First-principles data

| crystal | symmetry | system | functional | remark | result |
|---|---|---|---|---|---|
| AuMgPtTi | F4̄3m | - | r2SCAN | - | energy of formation -0.7 eV per atom |
| ClF₅Pb₂ | I4mm | - | LDA | - | energy of formation -2.1 eV per atom |
| D022 Ni₃V | - | +0.75% (001) biaxial strain | HSE06 | - | lowest optical phonon at the zone centre (negative if imaginary) 194.9 cm⁻¹ |
| AtSY | P2₁/m | - | HSE06 | doubtful | hole mass (harmonic mean over directions) 0.542 m_e |